Simulation summary

Formula; Space group; Functional; Remark; Result
tetragonal FeIrPt6; I4/mmm; GGA-PBEsol; -; "lattice constant a 3.859 Å; lattice constant c 15.63 Å; density 20.25 g/cm³; mean distance to the nearest neighbour 2.691 Å; shortest distance between two atoms 2.678 Å"
cubic YMn3Ga4O12; Im-3; r2SCAN+rVV10; "not the ground state; doubtful"; electron effective mass 7.33 electron masses